## K2Li4Au3 (I4/mmm)
r2SCAN meta-GGA results
elastic shear modulus: 7 GPa
E-modulus: 19 GPa

## orthorhombic SnO2 (Pnma)
r2SCAN+rVV10 results
elastic shear modulus: 63 GPa
E-modulus: 166 GPa
measured: SnO2 (P42/mnm): Young's modulus 233 GPa; SnO2 (rutile, P42/mnm): shear modulus 101.67 GPa (298 K, Hill average from single-crystal constants, ultrasonic pulse)